compound	case	functional	remark	largest force drawing H back toward the surface [eV/Å]	H rise at F_max [Å]	emission angle with respect to the normal at the moment the hydrogen escapes the surface [°]	E_kin,∥(H) on clearing the surface [eV]	E_k(slab) when the H gets clear of the surface [eV]	maximum displacement magnitude among slab atoms when the H recoil has just cleared the surface [Å]
rearranged form of amorphous SiO2 with OH	recoil ejection of H from the surface, 7.065 eV H recoil perpendicular to and away from the surface, outermost site, 1 H–O surface bond, cell area 1.45 nm², 0 K, one run	r2SCAN molecular dynamics	a learned potential made the glass	5.53	0.88	69	1.17	0.10	0.20
HCl-treated Si(111) (starting termination of one H per top Si, uptake of 2.6 HCl per nm²)	recoil ejection of H from the surface, single recoil event of 3.776 eV, H knocked outward at 0° to the surface normal, starting 0.70 Å below the highest atom, 1 H-Si bond to the substrate, 1.15 nm² supercell at 0 K	r2SCAN molecular dynamics	-	3.03	0.53	16	0.02	0.05	0.17
restructured variant of non-crystalline Si3N4 carrying both NH and F	recoil ejection of H from the surface, 5.804 eV H recoil perpendicular to and away from the surface, outermost site, 1 H–N surface bond, cell area 1.16 nm², 0 K, one run	r2SCAN molecular dynamics	a learned potential made the glass	5.29	0.62	50	0.39	0.08	0.13